DFT results

According to DD-PBE0 on HSE06 geometries, vanadium on the Si site next to P on the Si site in 4H-SiC (4H polytype, charge 0, spin 1, on the quasi-cubic site of Si and the quasi-cubic site of Si, about C1 symmetry, nucleus: V with 4 C at 2.01 to 2.06 Å, part of the defect and with the most spin) (remark: transition-metal guests' couplings missed their lab check; the orbital term is left out, and may be large) has an isotropic part of the ⁵¹V A tensor of -66.2 MHz and a b(⁵¹V) (A$_∥$ = a + 2b) of 7.79 MHz.